formula, symmetry, case, method, remark, result
"dehydrated a-SiO2 (strained, exposed Si sites, 1.4 free OH nm⁻²)", -, "F atom (in FXe; bonded to Xe; accepting an H bond from O) of reacted XeF2 (split into FXe (on O) and F (on Si)), θ = 0.69 nm⁻²", PBEsol ΔSCF on r2SCAN+rVV10 geometries, "not checked against measurements; one small patch, and a learned potential made the glass; the surface is metastable, as it has a lower form; other products may be lower", ΔBE(F 1s) vs. F bonded to Xe in XeF2(g) -1.13 eV
clean NiSi(010) surface (indexed in Pnma with b as the shortest axis), -, "Ta atom (bonded to 5 Cl, and to 2 Ni and Si of the surface) of intact adsorbed TaCl5, θ = 0.89 nm⁻²", RPBE ΔSCF on r2SCAN+rVV10 geometries, "not checked against measurements; the thin slab distorts; the surface is metastable, as it has a lower form; at best metastable, as a reacted form is lower; less sure for a transition metal in a compound", shift in Ta 4f7/2 core ionisation energy (binding energy plus adsorbate-free surface work function) relative to tantalum attached to 5 Cl in TaCl5 gas -4.07 eV
non-crystalline In–Ga–Zn oxide with [In]:[Ga]:[Zn] = 1:3:2, -, "In atom (bonded to 5 O at 2.06 to 2.36 Å), pristine, quenched model 4", r2SCAN with semicore states, "such values missed their lab check, which had only other elements; a learned potential made the glass", ¹¹⁵In quadrupole coupling C_Q (eQV_zz/h) -302 MHz
a-Al2O3 with a surface OH coverage of 7.2 per nm², -, "reaction Ru(tmm)(CO)3 → Ru(tmm)(CO)2* + CO (Ru(tmm)(CO)3 = tricarbonyl(trimethylenemethane)ruthenium) at a full inhibitor layer of butylphosphonic acid (bound by BuPO3H2 + OH* → PC4H10O3* + H2O; 5.4 per nm²), less one molecule per cell,, 1.11 nm² of surface per supercell", rev-vdW-DF2//r2SCAN+rVV10, "not checked against measurements; a structure isn't fully relaxed; from a constrained structure, not a true saddle; one patch of a glass that a learned potential made; other bonds change too; the reference layer relaxed to a lower form; the slab has a lower form", "transition-state energy referenced to the reactants at infinite separation 5.99 eV; transition-state energy relative to the adsorbed state 6.52 eV; change in transition-state energy due to the inhibitor (inhibited − uninhibited, most favorable site on each) 5.11 eV"
gas-phase ion-pair formation e⁻ + MoCl3(PMe3)2 → MoCl2(PMe3)2⁺ + Cl⁻ + e⁻, -, -, r2SCAN-D4//ωB97X-D3(BJ), not checked against measurements; a ground state's spin is unsure, thermochemical threshold at 0 K 5.92 eV
the gas-phase ion-pair formation e⁻ + WF2Cl4 → WF2Cl3⁺ + Cl⁻ + e⁻, -, -, PBE0-D3(BJ)//ωB97X-D3(BJ), not checked against measurements, thermochemical threshold at 0 K 7.54 eV
zinc oxide (ZnO), "P63mc, No. 186", "N substituting for O at the I2 intrinsic stacking fault on (0001), in the q = -1 charge state", HSE06 on r2SCAN geometries, not checked against measurements, "dopant segregation energy at the site closest to the fault plane, taken from the side of the polar fault with the lower dopant energy, negative values meaning segregation is favored 0.061 eV; minimum segregation energy over sites near the planar fault, for the side of the polar fault on which the defect has the lower energy, negative if bound to the fault -0.017 eV"
bare amorphous HfO2, -, "reaction Hf(NMe2)4 → Hf(NMe2)3* + NMe2* (Hf(NMe2)4 = tetrakis(dimethylamido)hafnium), 1.19 nm² cell", r2SCAN+rVV10, not checked against measurements; one patch of a glass that a learned potential made; other bonds change too, "energy change from isolated reactants to adsorbed products, surface annealed -4.50 eV"
Σ51 (117)[1-10] symmetric tilt grain boundary in CsCl-type NiAl, -, -, DFT-PBEsol, not checked against measurements, separation energy 4.02 J/m^2
PdSbSe, P213, r2SCAN structure, HSE06 + Boltzmann transport with a constant relaxation time, the same calculation in r2SCAN missed its lab check on Hall coefficients for a constant mean free path; the mean Hall coefficient's sign depends on the scattering that is assumed, weak-field ordinary Hall coefficient at 295 K -8.62 ×10⁻¹⁰ m³/C
isolated Co⁰–Pb⁰ atom pair, -, "energies in the center-of-mass system, classical scattering by the repulsive branch of the lowest state identified", scalar-relativistic PBE0, not checked against measurements, transport cross section at 100 eV 4.75 Å²; transport cross section at 300 eV 3.01 Å²; transport cross section at 1000 eV 1.68 Å²; transport cross section at 3000 eV 0.930 Å²
"O-transfer step from adsorbed OC(O)CFO to the Cu(111) surface, OC(O)CFO* → CFC(O)O* + O*", -, -, rev-vdW-DF2, this method missed its lab check, activation barrier relative to the adsorbed reactant 2.39 eV
solid Ba(C5Me5)2(thf)2, -, "molecular solid, C2/c, 4 f.u. per primitive cell", r2SCAN-D4//rev-vdW-DF2, the same calculation in rev-vdW-DF2 missed its lab check on differences between like compounds, energy of sublimation in the static-lattice approximation 170.3 kJ mol⁻¹; ΔH_sub(298 K) estimated as ΔE_static − 2RT 165.4 kJ mol⁻¹; dispersion component (D4) of the static energy of sublimation 97.0 kJ mol⁻¹
isolated Mg⁰–Cd⁰ atom pair, -, putative electronic ground state, scalar-relativistic r2SCAN, -, splitting between the two lowest-energy electron configurations found (R = 1.8 Å) 0.07 eV; splitting between the two lowest-energy electron configurations found (R = 2 Å) 0.34 eV; splitting between the two lowest-energy electron configurations found (R = 2.2 Å) 0.62 eV; splitting between the two lowest-energy electron configurations found (R = 2.4 Å) 0.89 eV
isolated Sc⁰–Re⁰ atom pair, -, "lowest electronic state found, interaction energy divided by the bare nuclear Coulomb repulsion", scalar-relativistic r2SCAN, not checked against measurements, screening function Φ(R = 0.3 Å) 0.118; screening function Φ(R = 0.35 Å) 0.0917; screening function Φ(R = 0.4 Å) 0.0718; screening function Φ(R = 0.45 Å) 0.0565; screening function Φ(R = 0.5 Å) 0.0450; screening function Φ(R = 0.6 Å) 0.0296
W(CO)* → W* + CO* step on silicon-terminated tetragonal WSi2(112), -, -, RPBE//rev-vdW-DF2, the top lies below the separated reactants or products, activation barrier relative to the adsorbed reactant 1.46 eV
gas-phase oxidative addition Pt(acac)2 + HCl → PtH(acac)2Cl, -, acac: acetylacetonate, ωB97X-D3(BJ), -, Hirshfeld charge of Pt in the first reactant 0.34 e; internuclear distance of the reacting Cl–H bond in the second reactant 1.28 Å; Mayer bond order of the reacting Cl-H bond in the second reactant 0.99; charge on the chlorine centre in the second reactant by Hirshfeld partitioning -0.13 e
"Pb interstitial in hydrogenated amorphous silicon carbonitride (a-SiCN:H, 39 at.% H)", -, "defect charge 0, ensemble average over cells", DFT (r2SCAN), not checked against measurements; the glass is a bond-switching model; a lower path may be missing; charge or spin leaves the guest in some cells; an electronic state is unsure, diffusion barrier for 10 Å of travel starting at the global-minimum site 2.95 eV
4H-polytype SiC(11-20) otherwise covered by H, -, "reaction Cl* + H* → HCl(g) (recombinative desorption) at two bonded surface atoms (Si-Cl and C-H), slab model with a 1.07 nm² lateral cell", RPBE//r2SCAN+rVV10, not checked against measurements, E_rxn to fully separated products 3.26 eV
"gallium zinc oxide (amorphous, 1 Ga per 1 Zn)", -, "Zn atom (neighbours O at 1.92, 1.94, 2.08 and 2.30 Å; nearest metal Ga at 2.79 Å; 5.45 Å from the defect) at an O vacancy holding one H (charge 0; as H on metal; the missing O was bonded to 2 Ga and 1 Zn; nearest metals Zn at 1.8 Å, Ga at 1.9 Å, Zn at 2.5 Å, Ga at 2.8 Å and Ga at 3.3 Å)", LAK on r2SCAN geometries, a learned potential made the glass; this form is never the stable one in HSE06, s-projected atomic spin population (PAW sphere) 0.002 electrons; p component of the local spin magnetization in the PAW sphere 0.012 electrons; d spin density integrated over the atom's PAW sphere 0.029 electrons
isolated Ge⁰–Re⁰ atom pair, -, "energies in the center-of-mass system, classical scattering by the repulsive branch of the lowest state identified", scalar-relativistic r2SCAN, not checked against measurements, transport cross section at 100 eV 4.61 Å²; transport cross section at 300 eV 2.95 Å²; transport cross section at 1000 eV 1.67 Å²; transport cross section at 3000 eV 0.945 Å²
C6H6 adsorbed on Mo(111), -, -, r2SCAN+rVV10//rev-vdW-DF2, the same calculation in rev-vdW-DF2 missed its lab check, "ΔE_ads (negative for stable adsorption) -2.27 eV; formation energy (reference species: CH4(g), H2(g)) 5.00 eV"
"Si(100)-(2×1), with one F on each dimer atom", -, "etch step (*Si)SiF3 + *Si-F → *Si + *Si + SiF4(g) (SiF4 leaving, with a neighbour's F; once the site has reacted with 2 F2), 1.18 nm² cell", transition-state theory on HSE06-D3(BJ)//r2SCAN+rVV10 with a ωB97M-V cluster correction, r2SCAN+rVV10 missed its lab check on barriers, lg(k/s⁻¹) for passage over the barrier at 25 °C -12.4; lg(k/s⁻¹) for passage over the barrier at 250 °C -1.2; lg(k/s⁻¹) for passage over the barrier at 600 °C 4.7
gaseous OsO2(CH3O)(OH), -, -, ωB97X-D3(BJ), -, μ_tot 3.09 D